Simulation summary

| formula | system | method | remark | ground-state Bader charge of O [e] | atoms-in-molecules (AIM) charge on O with the core vacancy present and its charge counted [e] |
|---|---|---|---|---|---|
| hydroxylated (-111) surface of monoclinic HfO2 (2.3 terminal OH/nm², 2.3 bridging OH/nm², 2.3 H2O/nm²) | surface O atom (bonded to H and Hf, and to Hf of the adsorbate; accepting an H bond from O; 0.3 Å below the adsorbate-free surface's top heavy atom) beside intact adsorbed Hf(NMe2)4, surface concentration Γ = 0.76 nm⁻² | r²SCAN on r²SCAN+rVV10 geometries | at best metastable, as a reacted form is lower; a bond of the surface opens | -1.33 | -0.87 |
| ZnO(10-10) (wurtzite), fluorinated, 11.9 F per square nanometre | surface O atom (bonded to 3 Zn, and to Zr of the adsorbate; 1.7 Å below the adsorbate-free surface's top heavy atom) beside reacted ZrCl4 (split into Cl3F2Zr (with F2 from the slab, on O and Zn) and Cl (on Zn)), surface concentration Γ = 0.75 nm⁻² | r²SCAN on r²SCAN+rVV10 geometries | the surface is metastable, as it has a lower form; other products may be lower | -1.28 | -0.81 |